Simulation summary

InAg$_2$BS$_4$ (space group #82) was studied in HSE06 (on a learned potential's structures, which DFT didn't relax again where its forces were small, with any size correction from that potential's own relaxations, and in HSE06's lattice), where its E$_m$(V_Ag) for 3D percolation (HSE06) equals 0.39 eV.